Calculated properties

| Formula | Space group | System | Method | Result |
|---|---|---|---|---|
| MgAl | Fd-3m | - | r²SCAN | electronic density of states near the Fermi level (within about 0.2 eV) 0.411 states/eV per atom; avg. Fermi velocity vF 10.46 10⁵ m/s |
| L12 Pt₃Sn | - | - | GGA-PBEsol | electronic density of states near the Fermi level (within about 0.2 eV) 0.309 states/eV per atom; avg. Fermi velocity vF 3.111 10⁵ m/s; Voigt–Reuss–Hill shear modulus 69.36 GPa; Young's modulus E in the Hill approximation 189.2 GPa; elastic stiffness coefficient c11 307.1 GPa; elastic stiffness coefficient c12 193.5 GPa |
| hcp Re | - | under 10 GPa pressure | GGA-PBEsol | electronic density of states near the Fermi level (within about 0.2 eV) 0.767 states/eV per atom; free-carrier plasma energy averaged over all directions 7.962 eV; basal-plane Drude plasma energy ħω_p 7.344 eV; intraband plasma frequency ωp (E ∥ c) 9.072 eV; ρ × λ (directional average) 5.660 10⁻¹⁶ Ω m²; product of resistivity and electron mean free path in the ab plane 6.608 10⁻¹⁶ Ω m² |
| Ge₂LaPd₂ | #139 | - | GGA-PBEsol | electronic density of states near the Fermi level (within about 0.2 eV) 0.554 states/eV per atom; Voigt–Reuss–Hill shear modulus 43.20 GPa; Young's modulus E in the Hill approximation 115.6 GPa; elastic stiffness coefficient c11 179.9 GPa; elastic stiffness coefficient c12 67.88 GPa; elastic stiffness coefficient c13 99.89 GPa |